Computed values

| formula | case | theory | remark | adsorption energy (negative if bound) [eV] |
|---|---|---|---|---|
| EtCOOH adsorbed on Ru(0001), with a full layer of H in fcc hollows | molecularly adsorbed at 0.99 per nm² | rev-vdW-DF2 | not checked against measurements | -0.38 |
| Si(OEt)4 adsorbed on amorphous SiO2 with 4.1 Si-CH3 per nm² | molecularly adsorbed at 0.69 per nm² | HSE06-D3//r2SCAN+rVV10 | not checked against measurements; one small patch, and a learned potential made the glass | -0.89 |
| MoCl₅ on Si(100)(2×1) with a single OH and a single H on each dimer, the OH groups aligned on one side of the row | molecularly adsorbed at 0.85 per nm² | HSE06-D3//r2SCAN+rVV10 | not checked against measurements; the gap nearly closes, so it's sensitive to the cell and method | -1.41 |
| HCl on clean amorphous HfO₂ | molecularly adsorbed at 0.84 per nm² | RPBE-D3//r2SCAN+rVV10 | not checked against measurements; one small patch, and a learned potential made the glass; at best metastable, as a reacted form is lower in r2SCAN+rVV10 | -0.41 |